DFT results

Within DFT-LDA, ScKTe2 in P-421m is found to have an electron effective mass m* of 0.43 mₑ.

MgCu$_{2}$SnSeTe$_{3}$ in Cm, monoclinic was studied in mBJ (remark: doubtful), where its electron effective mass m* equals 0.33 mₑ.

Within r2SCAN+D3(BJ), Na$_{5}$CuSb$_{2}$ in R-3m, rhombohedral is found to have an electron effective mass m* of 0.49 mₑ.

K$_{2}$InCoO$_{4}$ in Cm, monoclinic was studied in r2SCAN+rVV10 (remark: doubtful), where its electron effective mass m* equals 7.14 mₑ.

ordered InI$_{0.5}$Cl$_{0.5}$Br$_{2}$ in P1, triclinic was studied in r2SCAN+D3(BJ) (remark: doubtful), where its electron effective mass m* equals 0.97 mₑ.

ordered AlP$_{0.2}$As$_{0.4}$Sb$_{0.4}$ in Imm2, orthorhombic was studied in GGA-PBEsol, where its electron effective mass m* equals 0.18 mₑ.

Within LDA+SOC, Fr$_{2}$NaInF$_{6}$ in Fm-3m, cubic is found to have an electron effective mass m* of 0.43 mₑ.

CsMgAuSe$_{2}$ in P2/c, monoclinic was studied in r2SCAN+D3(BJ)+SOC, where its electron effective mass m* equals 0.39 mₑ.

LiNbRhGa in F-43m, cubic was studied in MS1, where its electron effective mass m* equals 0.29 mₑ.

Within GGA-PBEsol, Mg2BeZn3Te6 in P3m1 is found to have an electron effective mass m* of 0.12 mₑ.

PbP$_{2}$O$_{6}$ in C2/m, monoclinic was studied in HSE06 hybrid DFT, where its electron effective mass m* equals 0.59 mₑ.

KGaPH in P3m1, trigonal was studied in r2SCAN meta-GGA, where its electron effective mass m* equals 0.17 mₑ.

Within r2SCAN meta-GGA, YScCO in P6$_{3}$mc, hexagonal is found to have an electron effective mass m* of 0.82 mₑ.

Sr3CaN2F2 in R-3m was studied in r2SCAN meta-GGA, where its electron effective mass m* equals 0.40 mₑ.

RbYSeTe in R3m, rhombohedral was studied in MS2, where its electron effective mass m* equals 0.53 mₑ.

BaLa$_{2}$ZrO$_{6}$ in R3, rhombohedral was studied in GGA-PBEsol, where its electron effective mass m* equals 0.59 mₑ.